First-principles data

a near-interface V_As plus O for Al2O3 on As-terminated GaAs(001) (0.7 Å inside the GaAs from interface 1, where its top As-terminated (001) surface meets Al2O3) was studied in DFT (r2SCAN) (remark: one site in one model; shallow levels aren't counted), where its most stable defect charge state with the Fermi energy at the valence-band maximum of GaAs equals 1 e and its stable defect charge state at E_F = E_C of GaAs equals -1 e.
Within HISS, interstitial H near the interface of pseudomorphic Al0.25Ga0.75As on GaAs(001) (5.7 Å into the GaAs from interface 1, bonded to 1 As + 1 Ga at charge +1, bonded to 1 Ga at charge -1) (remark: one site in one model; shallow levels aren't counted; its depth differs with its charge) is found to have a most stable defect charge state with the Fermi energy at the valence-band maximum of GaAs of 1 e and a stable defect charge state at E_F = E_C of GaAs of -1 e.
Within DFT (r2SCAN), an As vacancy near the interface of HfO2 on Ga-terminated GaAs(001) (1.8 Å into the GaAs from interface 1, the upper cation-terminated (001) face of GaAs against HfO2, at a site bonded to 4 Ga) (remark: one site in one model; shallow levels aren't counted; the defect moves or rebonds away from this site) is found to have a most stable defect charge state with the Fermi energy at the valence-band maximum of GaAs of 1 e and a stable defect charge state at E_F = E_C of GaAs of -3 e.
Within hybrid DFT (HSE06), P-vacancy defect near the interface of a pseudomorphically strained In0.5Ga0.5P epilayer on GaAs(001) (3.5 angstroms inside the In0.5Ga0.5P from interface 1, at a site with 2 Ga and 2 In bonds) (remark: one site in one model; shallow levels aren't counted) is found to have a most stable defect charge state with the Fermi energy at the valence-band maximum of GaAs of 1 e and a stable defect charge state at E_F = E_C of GaAs of -1 e.